{"compound": "the reactant complex of the gas-phase protolysis BBr3 + HN(CH3)2 → BBr2N(CH3)2 + HBr", "system": "singlet", "method": "r²SCAN-D4//ωB97X-D3(BJ)", "remark": "not checked against measurements", "enthalpy at 298 K relative to the separated reactants [kJ/mol]": -135.4}
{"compound": "product complex for the gas-phase protonolysis reaction Rh(CH2CHCH2)3 + HBr → Rh(CH2CHCH2)2Br + CH3CHCH2", "system": "singlet", "method": "PBE0-D3(BJ)//ωB97X-D3(BJ)", "remark": "not checked against measurements", "enthalpy at 298 K relative to the separated reactants [kJ/mol]": -123.1}